Computed values

Q: What does rev-vdW-DF2 give for the band of the Si-Si stretch of SiH3 bonded to Si (mixed with the motion of the slab's own bonds; one mode per cell) at the reacting site after the step SiH4(g) → SiH3* + H* (at two neighbouring top atoms (bare Si and bare Si)) on Si(111) covered with hydrogen except at the reacting site (1.2 nm² per periodic cell) (remark: not checked against measurements; the product may have lower forms)?
A: The absolute IR intensity A per cell (E-field perpendicular to the surface) is 0.1 km/mol.